We ran r²SCAN+rVV10 on the CoSi2(001)/Pca2_1-Hf0.5Zr0.5O2(001)/CoSi2(001) junction in short circuit with Si termination of both electrodes (8 cation planes thick, ordered alloy, fluorite-type CoSi2 strained to fit the film, abrupt single-domain model, polarization counted from cubic fluorite, with 1/2 F added for each outermost cation at its top interface, polarized away from the top interface, planes counted from the interface that the polarization points away from) (remark: not checked against measurements; the electrode is strained by up to 5.1%; an electrode reconstructed) and found that its density of states at the Fermi level in cation plane 7 is 0.0053 per eV per cation and its density of states at the Fermi level in cation plane 8 is 0.17 per eV per cation.
We ran PBEsol on r²SCAN geometries on a recoiling Al atom in AlSb (F-43m) (bonded to 4 Sb, 144-atom cell at 0 K, kicked along [0.34 0.92 -1], 49° from pointing at a bonded neighbour, on a line that passes 1.1 Å from the Al atom 4.2 Å ahead, one trajectory after a recoil of 7.57 eV) (remark: not checked against measurements) and found that its energy stored in the relaxed damage is 3.82 eV.